Relaxed structures from a DFT study of the aqueous cleavage of the Hf-O bond of HfF3-OHf(OH)3 (a cluster model of HfO2) by water; 3 further explicit waters, hydrolysis

They can include metastable forms and fragments. Learned potentials proposed many of the starting structures.

The reactants' complex (3 F, 11 H, 2 Hf and 8 O atoms, singlet), relaxed in B3LYP-D4 in a continuum of water:
24
pbc="F F F"
O 0.914 -1.034 -1.616
Hf -0.98 -0.513 -1.048
O -1.856 -2.27 -1.472
O -1.55 0.516 -2.661
O -0.065 1.172 0.004
Hf 1.666 1.502 1.262
F 3.398 1.572 2.258
F 0.692 2.761 2.454
F 2.272 2.986 0.038
O 1.089 -0.229 2.255
O -2.944 0.321 -0.141
O -0.875 -1.302 1.051
O 2.71 0.124 -0.194
H 1.126 -1.919 -1.947
H -1.924 -3.065 -0.927
H -2.37 0.979 -2.879
H 3.399 0.505 -0.76
H 1.716 -0.849 2.652
H -3.715 0.395 -0.728
H -3.267 -0.077 0.685
H -0.082 -0.941 1.602
H -0.916 -2.262 1.172
H 2.06 -0.375 -0.805
H -0.498 2.002 -0.255

The products' complex (3 F, 11 H, 2 Hf and 8 O atoms, singlet), relaxed in B3LYP-D4 in a continuum of water:
24
pbc="F F F"
O -1.744 1.528 -2.808
Hf -1.211 1.515 -0.929
O 0.824 1.529 -1.212
O -2.193 3.168 -0.327
O -0.53 1.483 1.216
Hf 1.654 -1.91 1.17
F 1.252 -2.998 2.783
F 1.865 -3.496 -0.049
F 3.607 -1.861 1.526
O 1.723 -0.861 -0.785
O -2.004 -0.314 -0.443
O -0.549 -1.94 0.893
O 1.424 -0.002 1.932
H -1.99 1.519 -3.737
H 1.168 1.854 -2.056
H -2.791 3.636 -0.927
H 1.402 0.092 -0.957
H 1.661 -1.351 -1.619
H 2.173 0.57 2.152
H -2.525 -0.783 -1.111
H -1.128 -2.399 1.52
H -1.129 -1.292 0.348
H -1.212 1.425 1.903
H 0.25 0.885 1.515
